* Au2Ca2Pb (#127): r2SCAN interband imaginary permittivity ε″ at 3 eV 6.0, interband imaginary permittivity ε″ at 5 eV 4.2